Calculated properties

| Crystal | Method | Remark | Adsorption energy vs. the gas-phase atom in the incorporated or restructured geometry [eV] |
|---|---|---|---|
| isolated Mo adatom on one Co layer pseudomorphic with Ru(0001) | GGA-PBEsol | the same calculation in r2SCAN+rVV10 missed its lab check on metal adatoms; the added element's arrangement is assumed; one such structure, met by chance | -6.318 |
| single Ru adatom on bare C54-TiSi2(001) | r²SCAN+rVV10 | this method missed its lab check on metal adatoms; probably depends on the cell's size; the thin slab distorts; the surface is metastable, as it has a lower form; one such structure, met by chance | -8.041 |
| a single W adatom on monolayer WSe2 | r²SCAN+rVV10 | this method missed its lab check on metal adatoms; one such structure, met by chance | -3.949 |
| a single Ir adatom at a B step (with a triangular microfacet), with Si in every second site of its edge, of Ir(111) | r²SCAN+rVV10 | this method missed its lab check on metal adatoms; the program warned about an electronic state; the added element's arrangement is assumed; one such structure, met by chance | -6.937 |
| homoepitaxial Mo adatom at a close-packed step of Mo(110), Si solute atoms sitting in every other site of the step edge | r²SCAN+rVV10 | this method missed its lab check on metal adatoms; the slab's magnetism may be an artefact; the added element's arrangement is assumed; one such structure, met by chance | -5.420 |
| single W atom adsorbed on Rh(100) | r²SCAN+rVV10 | this method missed its lab check on metal adatoms; the program warned about an electronic state; one such structure, met by chance | -7.788 |
| single Mo adatom on Cu(100) with Ir in a quarter of its top layer | r²SCAN+rVV10 | this method missed its lab check on metal adatoms; functionals disagree on its spin; the added element's arrangement is assumed; one such structure, met by chance | -5.096 |
| a single Si adatom on bare cubic TaN(100), distorted | rev-vdW-DF2 | not checked against measurements; a soft, vacancy-free slab, unlike the real crystal; one such structure, met by chance | -4.538 |